Sc3SiN (100) surface [#127], 12.1 Å thick by PBEsol => work function 2.5 eV
K2PtTe2 [C2/m], P substituting for Te, 1 in 14 by r2SCAN => theoretical max. energy gap near EF 0.734 eV, theoretical highest occupied to lowest unoccupied eigenvalue gap 0.734 eV
HfSnS2Te2 [#164], neutral tin-on-tellurium antisite defect, vs. pure elements, 24 atoms/cell by rVV10 => formation energy 1.9 eV
Au2Cu3InSn6 [#164], neutral copper-on-tin antisite defect (site 1 of 3), 36 atoms per supercell by r2SCAN => density of states N(E) averaged over approximately EF ± 0.4 eV 0.366 states/eV per atom
Mg5IrPd4 (110) surface [#123], 9.0 Å thick by HSE06 (remark: doubtful) => density of states N(E) averaged over approximately EF ± 0.2 eV 0.324 states/eV per atom
RuPt [#166] by PBEsol => E_form 0.0 eV/atom
Mo3VS7Te [Pm] by r2SCAN+D3(BJ) => cell length a 5.561 angstrom, unit-cell parameter b 3.216 angstrom, c 12.42 angstrom
CaRuZn [#12] by r2SCAN => cell length a 9.247 angstrom, unit-cell parameter b 5.453 angstrom, c 5.145 angstrom